| compound | symmetry | method | formation energy [eV/atom] |
|---|---|---|---|
| In₃AlP₃As | Pmm2, No. 25 | PBEsol+D3 | -0.3 |